Calculated properties

compound; space group; system; method; remark; result
neutral Ge–Si bond hydrolysis in GeH(GeH₃)₂–SiH₃ (SiGe cluster model) in water; -; pure water, 3 explicit water molecules added, direct adduct-free alternative to the lowest pathway identified; r2SCAN-D4/SMD//B3LYP-D4; "this method missed its lab check; ωB97M-V's barriers for Ge and SiGe are far above those from measured etch rates"; largest free energy barrier at 25 °C measured from the reactants or any preceding minimum 195.9 kJ mol⁻¹
reaction Al(CH3CH(CH2)CH3)2(N(CH3)2)* → Al(CH3CH(CH2)CH3)(N(CH3)2)* + CH3CH(CH2)CH3* on Al-terminated Al3Ti(110); -; -; rev-vdW-DF2; -; "Al–C distance in the transition state, breaking bond 2.10 angstrom; abs(ν_imag) at the TS, rigid slab 41 cm-1; transition-state net Bader charge of the adsorbate -0.66 e; zero-point energy contribution to the forward activation barrier 0.00 eV"
solid Ru(C14H16) (C14H16 has SMILES CC(CCc1ccc[cH-]1)c1ccc[cH-]1); -; hypothetical molecular crystal, P21/c, primitive cell containing 4 f.u., structure prototype: the Fe analog; rev-vdW-DF2; "this method missed its lab check on differences between like compounds; this functional's sublimation energies depend on the pseudopotentials"; "E_sub (no ZPE or thermal corrections) 104.5 kJ mol⁻¹; ΔH_sub(298 K) estimated as ΔE_static − 2RT 99.5 kJ mol⁻¹; E(unrelaxed isolated molecule) − E(crystal per molecule) 105.4 kJ mol⁻¹; molecular relaxation energy (gas-phase minimum minus isolated molecule at its crystal geometry) -0.9 kJ mol⁻¹"
ZnF* → Zn* + F* on Ir(111); -; -; RPBE//rev-vdW-DF2; this method puts whole depositions too far uphill; ΔE_rxn (species adsorbed separately) 0.99 eV
gas-phase reaction AgBr → Ag + Br; -; -; a collision-limit estimate on CCSD(T)//PBE0-D3(BJ); not checked against measurements; "upper bound on log10(k∞/s⁻¹) at 200 °C -15.3; upper bound on log10(k∞/s⁻¹) at 300 °C -10.1; upper bound on log10(k∞/s⁻¹) at 400 °C -6.5"
vacancy-compensated Mg-doped Pca2₁ Hf₀.₅Zr₀.₅O₂, Mg on 3.12% of cation sites and vacancies on 1.56% of O sites; -; film orientation (001), biaxial strain -1%, one Zr₁₆Hf₁₅MgO₆₃ SQS, switching path: uniform, via tetragonal; r2SCAN+rVV10; "this method missed its lab check; real films switch at far lower fields"; "intrinsic coercive field from the maximum slope of the switching path, forward 11.6 MV/cm; Ec,int from the path's maximum slope, backward direction 10.5 MV/cm"
cubic indium(III) oxide; -; O self-interstitial (Oᵢ), charge 0, atom: In with 7 O at 2.16 to 2.24 Å, 2.2 Å from the defect; HSE06 ΔSCF on r2SCAN geometries; such values missed their lab check, which had only other elements; "In 3d binding energy shift with respect to the corresponding site in the pristine bulk -0.04 eV; In 3d binding energy minus its site-averaged value in the defect-free lattice -0.02 eV"
[Cu(C₄H₄O₄)(H₂O)₅] dissolved in water; -; "octahedral, doublet, ligand bound by 1 carboxyl O; ligand, in any protonation state: succinate"; ωB97M-V/SMD//B3LYP-D4 with no outer waters; -; "q_IAO(Cu) 1.44 e; intrinsic atomic orbital charge on the succinate ligand -1.56 e; IAO charge per coordinated H2O (avg.) 0.02 e; net atomic charge of the most positive H from IAO population analysis 0.439 e; Cu spin population 0.79"
amorphous GaZnO_x (Ga/Zn = 1/5); -; "O atom (bonded to 1 Ga and 2 Zn; 2.72 Å from the defect) at an O vacancy holding one H (charge -1; as H on metal; the missing O was bonded to 4 Zn; nearest metals Zn at 1.7 Å, Zn at 2.1 Å, Zn at 2.2 Å, Zn at 2.7 Å and Ga at 3.1 Å)"; r2SCAN meta-GGA; "such values missed their lab check; a learned potential made the glass; it may ionize in a larger cell; metals trap two of the electrons, and in HSE06 such forms are almost never as stable as charge +1"; "¹⁷O quadrupolar coupling constant C_Q 4.56 MHz; quadrupolar asymmetry parameter ηQ 0.69"
platinum dialuminide; Fm-3m, #225; fluorite structure, uniaxial tension along [110], all other stress components relaxed; r2SCAN meta-GGA; "past the peak, where the crystal may have given way; past the first instability in r2SCAN"; volume change at 22.5% tensile strain 0.7 %
gold; Fm-3m, #225; unsupported Ø 1.52 nm nanowire with [110] axial orientation, made, periodic cell containing 30 atoms; RPBE on rescaled r2SCAN geometries; -; N(EF) 0.329 states/(eV atom)
TiN(111), with a full layer of O in the places of the next N, and H on one O in three; -; reaction O-H* + Ru(EtCp)2 → O-Ru(EtCp)* + EtCpH (Ru(EtCp)2 = bis(ethylcyclopentadienyl)ruthenium), 0.93 nm² cell; r2SCAN+rVV10; "crowded by its periodic images; the saddle covers only part of the step"; "dTS(H–C) of the bond formed in the reaction 1.09 angstrom; dTS(Ru–O) of the bond formed in the reaction 2.83 angstrom; dTS(O–H) of the bond cleaved in the reaction 3.20 angstrom; smallest of the 5 scissile ruthenium–carbon bond distances at the transition state 2.17 angstrom; longest ruthenium–carbon distance in the transition state among the 5 such bonds broken in the reaction 3.10 angstrom; lower limit on the imaginary-mode wavenumber at the TS 99 cm-1"